First-principles data

HSE06+SOC run on In0.625Al0.375As/In0.1875Ga0.8125As0.1875Sb0.8125 on InP(001) finished: conduction band lineup (In0.1875Ga0.8125As0.1875Sb0.8125 measured from In0.625Al0.375As) = 0.225 eV, valence band lineup (In0.625Al0.375As measured from In0.1875Ga0.8125As0.1875Sb0.8125) = -0.935 eV, theoretical energy gap of In0.625Al0.375As = 1.15 eV, theoretical energy gap of In0.1875Ga0.8125As0.1875Sb0.8125 = 0.438 eV
r²SCAN+rVV10 with HSE06 band edges run on KF(100) on a Sr3SiO(010) substrate finished: valence band lineup (KF measured from Sr3SiO) = -6.81 eV, conduction band lineup (KF measured from Sr3SiO) = 0.902 eV
r²SCAN+rVV10 run on Re(0001) on Mo2N(001) (anti-anatase structure) finished: separation work = 4.11 J/m^2, adhesion energy Wad (capped at twice the metal's surface energy) = 4.11 J/m^2, contact angle (CA) = 73.6 deg, separation between the metal and substrate slabs = 2.27 Å
r²SCAN+rVV10 run on Fm-3m MgO(100) on I-4 Cu2ZnGeTe4(001) finished: ideal work of separation (W_sep) = 0.608 J/m^2, shortest interatomic distance across the interface = 1.89 Å, interfacial dipole energy = -1.64 eV